Formula; Symmetry; Case; Method; Remark; Result
orthorhombic SnZrTe₄; Cmc2₁, #36; -; MS-B86bl; doubtful: it includes the strain energy of another functional's geometry; formation energy from the elements -0.57 eV atom⁻¹
rhombohedral PdRh₂Ru; R3̄m, #166; -; MACE-MPA-0 (machine-learned potential); -; "GH 122.9 GPa; VRH Young's modulus 316.9 GPa; elastic constant C11 458.6 GPa; elastic constant C12 159.8 GPa; elastic constant C13 137.2 GPa; elastic constant C33 471.0 GPa"
monoclinic Al₂Fe₈Si (001); C2/m, #12; 15.8 Å thick; HSE06; -; "density of states within about 0.2 eV of the Fermi energy 0.287 states/eV per atom; spin polarization around the Fermi energy -10.04 %; maximum site-projected spin moment 3.111 μB"
cubic IrBaCsH₆ (110); F4̄3m, #216; 11.7 Å thick; vdW-DF; -; valence band maximum below the vacuum level 3.75 eV